Nb2BiO6 [C2/m] was studied in hybrid DFT (HSE06) (remark: doubtful: it includes the strain energy of another functional's geometry), where its formation energy from the elements equals -2.23 eV/atom.